An O atom (bonded to 1 In, 1 Ga and 1 Zn at 1.88 to 2.09 Å) in low-density amorphous InGaZnO4 (4.75 g/cm³) (no defects, quench #1) was studied in HSE06 on r²SCAN geometries (remark: such values missed their lab check; a learned potential made the glass), where its ¹⁷O quadrupolar coupling constant C_Q equals 4.69 MHz.